Calculated properties

Within DFT-r2SCAN, Ca2PdPtIn (space group C2) is found to have an average nearest-neighbor distance around Pt (CN = 10) of 2.996 Å and an average nearest-neighbor distance around Pd (CN = 10) of 3.000 Å. Within DFT-r2SCAN, PdPtNi2Si4 (space group Pm) is found to have an average nearest-neighbor distance around Pt (CN = 10) of 2.620 Å and an average nearest-neighbor distance around Pd (CN = 10) of 2.621 Å. Within DFT-r2SCAN, Ca2Pt2In (space group C2/c) is found to have an average nearest-neighbor distance around Pt (CN = 10) of 2.993 Å.